First-principles data

With DFT-r2SCAN, we obtain for RhAu₂Zn [P4/mmm, tetragonal] an absorptive part of the interband relative permittivity at 0.5 eV of 60, an absorptive part of the interband relative permittivity at 0.75 eV of 46, an absorptive part of the interband relative permittivity at 1 eV of 24, an absorptive part of the interband relative permittivity at 1.25 eV of 19, an absorptive part of the interband relative permittivity at 1.5 eV of 18 and an absorptive part of the interband relative permittivity at 2 eV of 16.

With DFT-r2SCAN, we obtain for RhZn2Ga [P63/mmc] a N_4d(EF) of Rh in states/(eV·Rh atom) of 0.55, a N_3d(EF) of Zn in states/(eV·Zn atom) of 0.012, a N_4s(EF) of Ga in states/(eV·Ga atom) of 0.066 and a N_4p(EF) of Ga in states/(eV·Ga atom) of 0.61.

Calculations on CsZn₄P₃ [P4/mmm, tetragonal] with DFT-HSE06 yield a computed minimum direct band gap of 0.89 eV and a bandgap calculated with spin–orbit coupling (SOC) of 0.87 eV.

With DFT-r2SCAN, we obtain for V₅W₂Ir [I4/mmm, tetragonal] a spectral position of the reflectivity minimum of 440 nm and a reflectance at the dip minimum of 54 %.